1. MnP-type NiSi(100) surface, 13.0 Å thick film: LDA (remark: doubtful: it includes the strain energy of another functional's geometry) surface energy σ 2.6 J m⁻²
2. theta-Al₂O₃(001) surface, 21.9 Å thick film: GGA-PBEsol CBM depth below vacuum 3.8 eV [experiment: Al2O3 (amorphous): electron affinity 3 eV]
3. face-centered cubic Sn(111) surface, 13.9 Å thick film: PET-OMat-S (machine-learned potential) surface energy σ 0.2 J m⁻² [experiment: Sn (I41/amd): mean surface energy 0.68 J/m² (at the melting point)]
4. ordered Ga₀.₅Al₁.₅BAs₃ (space group Cm): PET-OMat-S (machine-learned potential) polycrystalline shear wave velocity 3.395 km/s, θD from elastic constants 412.3 K
5. GaAl₅As₄Sb₂ (space group P1), Ga_{Sb}⁰ (next to 3 Al and 1 Ga), 24-atom cell, μi = μi(pure element): PBE+D3(BJ) (remark: doubtful: it includes the strain energy of another functional's geometry) formation energy E_f 1.5 eV
6. fluorite-type CoSi₂, Vac_{Si}⁰, 24-atom simulation cell, Si-rich chemical potentials: PET-MAD-S 1.6 (machine-learned potential) formation energy E_f 2.5 eV
7. ZrSi2 (space group Cmcm): GGA-PBEsol density of states N(E) averaged over approximately EF ± 0.4 eV 0.245 states/eV per atom
8. Mg2SiGeO6 (space group Cm), neutral F interstitial, 30-atom cell, from the pure elements: SevenNet-0 (machine-learned potential) formation energy E_f 0.1 eV
9. Na2Ti3Cl8 (space group R3m), neutral Na vacancy (site 1 of 2), 26-atom cell: GGA-PBEsol maximum atom-resolved spin moment 0.139 μB
10. ordered LiAl₀.₂₅Ga₀.₇₅O₂ (space group C2): MACE-MPA-0 (machine-learned potential) polycrystalline shear wave velocity 3.596 km/s, θD from elastic constants 527.9 K
11. RuNiAgAl₂ (space group I4mm), Al_{Ru}⁰, 25-atom cell, μi = μi(pure element): r²SCAN (remark: doubtful: it includes the strain energy of another functional's geometry) formation energy E_f -0.3 eV
12. RuCuAl₄ (space group P4/mmm), Ru_{Al}⁰, supercell of 24 atoms: TPSS density of states N(E) averaged over approximately EF ± 0.4 eV 0.402 states/eV per atom
13. beta-Pt₂Si: r²SCAN+rVV10 density of states N(E) averaged over approximately EF ± 0.2 eV 0.190 states/eV per atom
14. Pt (space group Fm-3m), Co substituting for Pt, 1 in 27: GGA-PBE density of states N(E) averaged over approximately EF ± 0.4 eV 1.434 states/eV per atom, spin polarization around the Fermi energy -8.23 %, total magnetic moment per cell 3.808 μB, maximum atom-resolved spin moment 2.156 μB
15. PdPb₂ (space group I4/mcm): TPSS density of states N(E) averaged over approximately EF ± 0.4 eV 0.469 states/eV per atom
16. ordered GaSe₀.₈₇₅S₀.₁₂₅ (space group Cm): PBE+D3(BJ) mean atomic volume 24 A^3/atom